Ti3TaNi2 intermetallic (Fmm2) | EAM (force field) | bulk modulus: 139 GPa
MgBePb2P4 (I-4) | DFT (PBEsol) | bulk modulus: 61 GPa
TiNbCSi (Pmm2) | PET-MAD-S 1.6 (machine-learned potential) | bulk modulus: 162 GPa
PtBr2ClI (C2/m) | r2SCAN+D3(BJ) | bulk modulus: 26 GPa